Computed values

## CdHgMgS3 (Imm2)
r2SCAN meta-GGA results
cell volume per atom: 25 Å3/atom

## AgAl2Cu (I-4m2)
SCAN results
density of electronic states g(E) within roughly 0.2 eV on either side of the Fermi level: 0.338 states/eV per atom
average Fermi velocity: 9.821 10⁵ m/s

## ScTiAl4 (F-43m)
DFT (PBEsol) results
E_form: -0.4 eV atom⁻¹

## ZrTi2CuCd2 (I4/mmm)
MACE-MPA-0 (machine-learned potential) results
E_form: 0.0 eV atom⁻¹